compound & space group & system & method & remark & result \\
\hline
FeIr$_3$Rh$_{12}$ & P4/mmm & - & PBEsol & - & net spin magnetic moment per cell 3.355 Bohr magnetons; largest atomic spin magnetic moment 2.874 Bohr magnetons \\
hexagonal LaBr3 & P63/m & O substituting for Br, 16.7% O & WC & - & net spin magnetic moment per cell 0.997 Bohr magnetons; largest atomic spin magnetic moment 0.371 Bohr magnetons \\
nickel rhodite & I4$_1$/amd & arsenic at the oxygen position (AsO), substitution level 1/16 & r²SCAN & - & net spin magnetic moment per cell 6.984 Bohr magnetons; largest atomic spin magnetic moment 1.586 Bohr magnetons \\
Ba$_3$SSe$_2$ & P$\bar{3}$m1 & neutral selenium vacancy (VSe), 24 atoms/cell & PBEsol & doubtful: the moment doesn't fit the electron count, so bands are partly filled on this k-mesh & net spin magnetic moment per cell 1.111 Bohr magnetons; largest atomic spin magnetic moment 0.013 Bohr magnetons \\
rhombohedral barium titanium oxide & - & sodium at the barium position (NaBa), substitution level 1/9 & r²SCAN & doubtful & net spin magnetic moment per cell 1 Bohr magnetons \\
LaCO & C2/m & arsenic at the carbon position (AsC), substitution level 1/8 & LDA & doubtful: the moment doesn't fit the electron count, so bands are partly filled on this k-mesh & net spin magnetic moment per cell 0.852 Bohr magnetons; largest atomic spin magnetic moment 0.113 Bohr magnetons \\
strontium tin oxide & Imma & ruthenium at the tin position (RuSn), substitution level 1/6 & PBE0 & - & net spin magnetic moment per cell 2 Bohr magnetons; largest atomic spin magnetic moment 1.347 Bohr magnetons \\
ordered Mg$_{0.25}$Cd$_{0.5}$Zn$_{0.25}$Te & R3m & antimony at the tellurium position (SbTe) (next to 1 Cd and 3 Zn), substitution level 1/16 & r²SCAN & doubtful: the moment doesn't fit the electron count, so bands are partly filled on this k-mesh & net spin magnetic moment per cell 0.527 Bohr magnetons; largest atomic spin magnetic moment 0.097 Bohr magnetons \\
UWB$_4$ & Cmmm & neutral tungsten vacancy (VW), 24 atoms/cell & r²SCAN & doubtful & net spin magnetic moment per cell 5.961 Bohr magnetons \\
calcium manganese diphosphate & P$\bar{1}$ & nitrogen at the oxygen position (NO) (site 7 of 7), substitution level 1/28 & PBEsol & - & net spin magnetic moment per cell 19 Bohr magnetons \\
Cd$_{25}$Fe$_2$S$_{27}$ & Imm2 & close dopant pair & PBEsol & doubtful: the moment doesn't fit the electron count, so bands are partly filled on this k-mesh & net spin magnetic moment per cell 8.75 Bohr magnetons; largest atomic spin magnetic moment 3.442 Bohr magnetons \\
MgAl2O4 & Cmcm & P substituting for O (next to 2 Al and 2 Mg), 1 in 40 & PBEsol+SOC & - & net spin magnetic moment per cell 1.001 Bohr magnetons; largest atomic spin magnetic moment 0.342 Bohr magnetons; magnitude of the largest atomic orbital magnetic moment 0.002 Bohr magnetons \\
orthorhombic calcium tin oxide & - & iron at the tin position (FeSn), substitution level 1/8 & r²SCAN & - & net spin magnetic moment per cell 4 Bohr magnetons; largest atomic spin magnetic moment 3.316 Bohr magnetons \\
ordered USi$_{0.5}$Ge$_{0.5}$O$_4$ & I$\bar{4}$ & nitrogen at the oxygen position (NO) (next to 1 Ge), N doping level: 12.5% & AK13 & - & net spin magnetic moment per cell 3 Bohr magnetons; largest atomic spin magnetic moment 1.625 Bohr magnetons \\
zircon-type scandium orthovanadate & - & lanthanum at the vanadium position ($\mathrm{La_{V}}$), La doping level: 12.5% & r²SCAN & - & net spin magnetic moment per cell 0.000 Bohr magnetons; largest atomic spin magnetic moment 0.000 Bohr magnetons \\
SrMnSn & P4/nmm & neutral Sn vacancy, 24-atom cell & r²SCAN & doubtful & net spin magnetic moment per cell 0.000 Bohr magnetons \\
Ti$_3$InN & Pm$\bar{3}$m & silicon at the titanium position (SiTi), substitution level 1/24 & r²SCAN+rVV10 & doubtful: the moment doesn't fit the electron count, so bands are partly filled on this k-mesh & net spin magnetic moment per cell 7.261 Bohr magnetons; largest atomic spin magnetic moment 0.482 Bohr magnetons \\
Sc2VIr5B2 & P4/mbm & Mn substituting for Ir (4-fold site), 1 in 20 & PBEsol & doubtful & net spin magnetic moment per cell 1.96 Bohr magnetons \\
ordered KTe$_{0.5}$Se$_{1.5}$ & P2$_1$/c & antimony at the selenium position (SbSe) (site 3 of 3), substitution level 1/12 & PBEsol & doubtful & net spin magnetic moment per cell 0.331 Bohr magnetons; largest atomic spin magnetic moment 0.052 Bohr magnetons \\
chalcopyrite CuBSe$_2$ & I$\bar{4}$2d & palladium at the copper position (PdCu), Pd doping level: 10% & PBEsol & - & net spin magnetic moment per cell 0.925 Bohr magnetons; largest atomic spin magnetic moment 0.314 Bohr magnetons \\
CrRuFeGe & R3m & silicon at the germanium position (SiGe), substitution level 1/8 & r²SCAN & doubtful & net spin magnetic moment per cell 0.009 Bohr magnetons; largest atomic spin magnetic moment 2.363 Bohr magnetons \\
Cs$_4$BeP$_2$ & R$\bar{3}$m & neutral cesium vacancy (VCs) (11-fold site), 28 atoms/cell & mBEEF & - & net spin magnetic moment per cell 1 Bohr magnetons; largest atomic spin magnetic moment 0.059 Bohr magnetons \\
Mn$_3$Al$_9$Si & P6$_3$/mmc & vanadium at the manganese position, substitution level 1/6 & r²SCAN+rVV10 & doubtful: the moment doesn't fit the electron count, so bands are partly filled on this k-mesh & net spin magnetic moment per cell 8.451 Bohr magnetons; largest atomic spin magnetic moment 2.029 Bohr magnetons \\
Ba$_3$InSe$_4$Cl & I4/mcm & neutral lithium interstitial ($\mathrm{Li_{i}}$), 36 atoms/cell & BLYP & doubtful & net spin magnetic moment per cell 0.000 Bohr magnetons; largest atomic spin magnetic moment 0.000 Bohr magnetons \\
wurtzite MgSe & P63mc & Ge substituting for Se, 1 in 24 & WC & - & net spin magnetic moment per cell 2 Bohr magnetons; largest atomic spin magnetic moment 1.118 Bohr magnetons \\
SrRhO$_6$At & P312 & neutral hydrogen interstitial ($\mathrm{H_{i}}$), 27 atoms/cell & PBEsol & doubtful: the cell isn't fully relaxed & net spin magnetic moment per cell 0.926 Bohr magnetons; largest atomic spin magnetic moment 0.261 Bohr magnetons \\
LiSc2NbO6 & R3 & Pb substituting for Li, 1 in 4 & r²SCAN & - & net spin magnetic moment per cell 1 Bohr magnetons; largest atomic spin magnetic moment 0.394 Bohr magnetons \\
Mn$_2$CoAl & F$\bar{4}$3m & hafnium at the manganese position (HfMn) (next to 4 Co and 4 Mn), substitution level 1/16 & GAM & - & net spin magnetic moment per cell 61 Bohr magnetons; largest atomic spin magnetic moment 3.649 Bohr magnetons \\
NpOSe & P4/nmm & neutral neptunium vacancy (VNp), 24 atoms/cell & PBEsol & - & net spin magnetic moment per cell 17.25 Bohr magnetons; largest atomic spin magnetic moment 2.352 Bohr magnetons \\
Na$_2$SrSnCl$_6$ & R3 & calcium at the sodium position (CaNa) (site 1 of 2), substitution level 1/8 & r²SCAN+rVV10 & - & net spin magnetic moment per cell 1 Bohr magnetons; largest atomic spin magnetic moment 0.118 Bohr magnetons \\
KN2O2SF5 & P21/m & H substituting for O (2-fold site), 1 in 8 & r²SCAN+rVV10 & - & net spin magnetic moment per cell 1 Bohr magnetons; largest atomic spin magnetic moment 0.312 Bohr magnetons \\
sodium manganate(VII) & P2$_1$/c & iron at the manganese position (FeMn), substitution level 1/4 & r²SCAN+rVV10 & - & net spin magnetic moment per cell 1 Bohr magnetons; largest atomic spin magnetic moment 0.685 Bohr magnetons \\